Calculated properties

SnPbBr4 (tin lead bromide) in P2/m (shear strain of +3.6% between the [010] and [001] directions) was studied in rev-vdW-DF2, where its hole conductivity effective mass (directional harmonic mean) equals 0.917 m0, its E_strained − E_unstrained equals 1.459 meV/atom and its shear stress equals 0.377 GPa.
Within DFT (PBEsol), cubic strontium hafnate (at 4 GPa) (remark: doubtful) is found to have a hole conductivity effective mass (directional harmonic mean) of 1.218 m0.
Pb3Ti2SnO9 (lead titanium tin oxide) in Pm was studied in LAK (remark: doubtful), where its hole conductivity effective mass (directional harmonic mean) equals 0.721 m0.
Within r2SCAN meta-GGA, CsKCl2 (cesium potassium chloride) in Cmcm (remark: doubtful) is found to have a hole conductivity effective mass (directional harmonic mean) of 2.637 m0.
Within DFT (PBEsol), GeSi3O8 in C2 is found to have a hole conductivity effective mass (directional harmonic mean) of 2.393 m0.
ZnMgGe2O4 in Cm was studied in r2SCAN meta-GGA, where its hole conductivity effective mass (directional harmonic mean) equals 0.762 m0 and its ΔE relative to the Pm ordered structure (50% unlike pairs) equals -1.415 meV/atom.
Within DFT (PBE), corundum-type rhodium(III) oxide ((0001) plane strained biaxially by +2%) is found to have a hole conductivity effective mass (directional harmonic mean) of 2.024 m0, an E_strained − E_unstrained of 8.205 meV/atom and an average in-plane stress (tensile positive) of 6.021 GPa.
Within r²SCAN+rVV10, Zn5S3Se2 in R3m is found to have a hole conductivity effective mass (directional harmonic mean) of 0.398 m0.
ScBiAl2O6 in R3 (+2% biaxial strain in the (0001) plane) was studied in DFT (PBE), where its hole conductivity effective mass (directional harmonic mean) equals 1.706 m0, its E_strained − E_unstrained equals 10.33 meV/atom and its average in-plane stress (tensile positive) equals 7.824 GPa.
CsGeI2Br in Fmmm was studied in DFT-LDA, where its hole conductivity effective mass (directional harmonic mean) equals 0.367 m0.
WMo3S4Te4 in Pm (+1.5% biaxial strain in the (001) plane) was studied in MS2, where its hole conductivity effective mass (directional harmonic mean) equals 1.039 m0.
Within DFT (PBE), MgSnGe2N4 in Cm is found to have a hole conductivity effective mass (directional harmonic mean) of 0.819 m0.
GaBP2 in P3m1 (+1.6% biaxial strain in the (0001) plane, other dimensions held) was studied in GLLB-SC, where its hole conductivity effective mass (directional harmonic mean) equals 0.332 m0.
Within mBJ, SiGeO4 in P21/c (+0.75% biaxial strain in the (001) plane) is found to have a hole conductivity effective mass (directional harmonic mean) of 1.536 m0.
Within PBEsol+U, a sheet of NiV2O6 (+0.5% biaxial strain in its plane) (remark: doubtful) is found to have a hole conductivity effective mass (directional harmonic mean) of 2.336 m0.
Mg3Hf2O7 (magnesium hafnium oxide) in Cmc21 was studied in r2SCAN meta-GGA (remark: doubtful), where its hole conductivity effective mass (directional harmonic mean) equals 1.073 m0.